Simulation summary

Sn for Si in plane 4 (site 1, with 4 Si as neighbours) at a contact of amorphous Mo0.33Si0.67 on Si, sample 2
functional: a tunnelling model on HSE06 + SOC
log₁₀ of contact resistivity ρc in Ω-cm²: -9.11

Si diffusion at the SiO2/Si(001) interface via the O–Si⁴⁺–O path (model A, hop around site 18, ∠Si–O–Si = 144° and 154°)
functional: HSE06 (VASP, on relaxed structures, cutoff ev: 600, fock grid: Normal, force limit: 0.02, mesh: 3)
migration energy: 2.00 eV

oxygen adsorbed on a single atomic layer of rhenium on iridium (111) subjected to +2% strain
functional: r²SCAN (VASP, free layers: 3, k points: 16, layers: 7)
O chemisorption energy at 1/4 ML: -3.65 eV
work function at 1/4 ML relative to the clean surface: -0.09 eV

Cu Σ13(320) grain boundary
functional: LDA (Quantum ESPRESSO, on a learned potential's structure, mesh ang: 45)
grain boundary formation energy: 0.934 J/m2

C for Ge in the film (site 3, with 4 Ti and 3 Si as neighbours) at a contact of amorphous Ti0.50(Si,Ge)0.50 on Si0.5Ge0.5, wide sample 3
functional: HSE06 + SOC
ΔE_seg (bulk reference): -0.6 eV
electron Schottky barrier shift ΔφBn: -0.048 eV

a (10-12) grain boundary in Ru, second form, with C in hole 3 and C for its roomy atom
functional: HSE06 (our DFT code, on a learned potential's structure, coarse mesh)
segregation energy normalised per defect: -0.0500 eV
grain boundary formation energy: 1.54 J/m2

oxygen on Ru(0001), after 100 L of O2 at 300 K
functional: kinetic Monte Carlo on the mean of r²SCAN and BEEF-vdW
oxygen surface coverage: 0.75 ML

Sb substituting for Si in plane 1 (site 1, 4 Si neighbors) at the a-Pt0.50Si0.50/Si interface, sample 1
functional: a tunnelling model on HSE06 + SOC
log₁₀ of contact resistivity ρc in Ω-cm²: -8.87

oxygen adsorbed on -2%-strained Co(0001) with a subsurface Cu layer
functional: the mean of r²SCAN and BEEF-vdW
O chemisorption energy at 1/4 ML: -2.65 eV
work function at 1/4 ML relative to the clean surface: 0.34 eV
layer inversion energy for the two outermost layers under adsorbed oxygen: 0.41 eV/atom

insertion reaction of AlH with the H3Si–GeH3 σ bond
functional: CCSD(T) (Psi4, basis: cc-pV(T+d)Z)
reaction energy E_rxn: -118.11 kJ mol⁻¹

Sn_Si at the a-Ti0.62(Si,Ge)0.38/Si0.5Ge0.5 contact (sample 3, plane 1, site 1, neighbors: 3 Ti, 2 Ge, 1 Si)
functional: a tunnelling model on HSE06 + SOC
log₁₀ of contact resistivity ρc in Ω-cm²: -8.82

reaction between F(HO)2Si-OSiF3 and two molecules of HF
functional: ωB97M-V (PySCF)
ΔEr: -0.144 eV

Sn for Si in plane 1 (site 1, with 3 Ti and 3 Si as neighbours) at a contact of amorphous Ti0.50Si0.50 on Si, sample 11
functional: r²SCAN (VASP, unrelaxed, spin orbit: False)
ΔE_seg (bulk reference): -0.55 eV
electron Schottky barrier shift ΔφBn: -0.005 eV

Ge hopping along O-Sn(for Si⁴⁺)-O at a Si(110)/SiO2 interface, model B (around 16: Si-O-Si 136° and 135°) at +2.0% strain
functional: HSE
energy of formation relative to the atom in the silicon crystal: 3.25 eV

O adlayer on a monolayer Rh film on the Ru(0001) substrate
functional: the mean of r²SCAN and BEEF-vdW
O chemisorption energy at 1/4 ML: -1.86 eV
adsorption energy E_ads of the O added between 1/4 and 1/2 ML: -1.23 eV
adsorption energy E_ads of the O added between 1/2 and 1 ML: -0.48 eV
work function at 1/4 ML relative to the clean surface: 0.64 eV
perpendicular stretch frequency ν⊥ of O adatoms at 1/4 ML: 466 cm-1
layer inversion energy for the two outermost layers under adsorbed oxygen: -0.065 eV/atom

oxygen on a monolayer of Ru on Au(111) at -3% strain
functional: the mean of r²SCAN and BEEF-vdW
O chemisorption energy at 1/4 ML: -3.70 eV
work function at 1/4 ML relative to the clean surface: -0.10 eV
layer inversion energy for the two outermost layers under adsorbed oxygen: 1.1 eV/atom

Ga hopping along Si²⁺-O-Si²⁺ at a thick Si(001)/SiO2 interface, model E (across 19: Si-O-Si 150°)
functional: HSE
energy of formation relative to the atom in the silicon crystal: 2.73 eV
ΔE of the hop: 0.01 eV
migration energy: 0.4 eV

O-covered Ta(110) under a strain of -2%
functional: HSE06 (our DFT code, free layers: 2, k points: 12, layers: 4, vacuum ang: 20)
O chemisorption energy at 1/4 ML: -5.06 eV
work function at 1/4 ML relative to the clean surface: -0.52 eV

oxygen on a monolayer of Pt on Pt on Pd(111) at +4% strain
functional: HSE06 (our DFT code, free layers: 2, layers: 4)
adsorption energy E_ads of the O added between 1/2 and 1 ML: 0.17 eV

O hopping along O-Si⁴⁺-O at a Si(001)/SiO2 interface, model A (around 12: Si-O-Si 136° and 139°)
functional: HSE06 (VASP, on relaxed structures, arrangements: 3, test path: True)
migration energy: 0.78 eV

B for Si in plane 5 (site 2, with 4 Si as neighbours) at a contact of amorphous Ti0.33Si0.67 on Si, sample 4
functional: HSE06 + SOC
ΔE_seg (bulk reference): -0.23 eV
electron Schottky barrier shift ΔφBn: 1.291 eV

O-covered Ni(111) under a strain of +1.5%
functional: the mean of r²SCAN and BEEF-vdW
O chemisorption energy at 1/4 ML: -2.45 eV
work function at 1/4 ML relative to the clean surface: 0.92 eV
layer inversion energy for the two outermost layers under adsorbed oxygen: 0.00 eV/atom

As migration along Si²⁺–O–Si⁴⁺ at a rough Si(001)/SiO2 interface (across 15, Si–O–Si bond angle 142°)
functional: HSE06 (VASP, on relaxed structures, force limit: 0.015, mesh: 3)
energy of formation relative to the atom in the silicon crystal: 1.68 eV

Ga-for-Si substitution in layer 5 of a-Ti0.33(Si,Ge)0.67/Si0.5Ge0.5 interface sample 4 (site 1, NN: 1 Ge + 3 Si)
functional: r²SCAN
ΔV on dopant incorporation: 1.93 Å3
energy left over after taking out the dopant atom: 0.00033 eV
magnitude of the residual volume change after removing the dopant: 0.19 Å3